Calculated properties

At the PBEsol level, Ta$_{2}$SiC (No. 44) (using the W$_{2}$SiC cell parameters) shows a density of states within about 0.2 eV of the Fermi level of 0.311 states/eV per atom and a mean Fermi velocity of 3.644 10⁵ m/s.
According to r2SCAN, rutile MoO$_{2}$ (+3.6% shear, axes [110] and [001]) has a density of states within about 0.2 eV of the Fermi level of 0.209 states/eV per atom, a spin polarisation near the Fermi level of 100 %, a largest spin moment on one atom of 1.370 μB, an energy relative to the unstrained cell of 4.822 meV/atom and a shear stress of 3.759 GPa.